crystal	space group	system	functional	remark	result
tetragonal Ba2LaRh	P4/nmm, tetragonal	(1 0 0) surface, 12.3 Å film	r2SCAN meta-GGA	-	⟨dNN⟩ 3.148 Å; separation of the film's two opposite outermost atomic planes 10.97 Å; closest atom–atom distance 2.668 Å
monoclinic Sr2Cu2SiGe3	Pm, monoclinic	-	HSE12s	doubtful: it includes the strain energy of another functional's geometry	ΔE_mix vs. Cmcm SrCuSi2 and Cmcm SrCuGe2 -2.734 meV per atom
In4As3Sb	I-42m	-	PBE0	-	computed maximum gap around the Fermi energy 0.731 eV; computed energy gap between occupied and unoccupied states 0.731 eV
monoclinic Sr3Pt7Zn2	C2/m, monoclinic	In substitutional on Zn (In_Zn), 1 in 6	r2SCAN meta-GGA	-	substitution energy E_sub 0.4 eV